First-principles data

| formula | symmetry | system | theory | remark | result |
|---|---|---|---|---|---|
| TiAgAl2 | I-4m2 | - | DFT (r2SCAN) | - | density of states within about 0.4 eV of the Fermi level 0.748 states/eV per atom |
| Mn3FeCoGe3 | P6322 | - | DFT (PBEsol) | - | formation energy -0.1 eV per atom |
| tetragonal HfTi2V2N5 | I4/mmm | - | optPBE-vdW | doubtful: it includes the strain energy of another functional's geometry | formation energy -1.5 eV per atom |
| orthorhombic PtSiS | Pca21 | (100) facet, d_slab = 11.5 Å | DFT (PBEsol) | - | ionization energy 5.1 eV |
| cubic BaCuSi | P213 | - | hybrid DFT (HSE06) | - | density of states within about 0.4 eV of the Fermi level 0.464 states/eV per atom |
| rhombohedral KIrSe2 | R-3m | - | DFT (PBEsol) | - | elastic constant C13 36.12 GPa; elastic constant C33 65.08 GPa; elastic constant C44 29.12 GPa; Poisson's ratio (Hill average) 0.265; longitudinal speed of sound in a polycrystal 3.844 km/s; transverse speed of sound in a polycrystal 2.174 km/s |
| tetragonal W4Cr5 | I4/mmm | (110) facet, d_slab = 12.6 Å | hybrid DFT (HSE06) | doubtful: it includes the strain energy of another functional's geometry | surface energy 3.5 J/m² |
| monoclinic Pd2Au8Al | C2/m | (100) facet, d_slab = 13.8 Å | DFT (r2SCAN) | - | surface energy 1.3 J/m² |